When polar orthorhombic (Pca21) HfO2 with Mn on 6.25% of the cation sites and compensating vacancies on 3.12% of the O sites (stress-free, one quasi-random Hf30Mn2O62 cell) is calculated with r²SCAN+rVV10, the mean Bader charge of Mn is 1.50 e, the mean Bader charge of Hf is 2.72 e and the mean Bader charge of O is -1.37 e.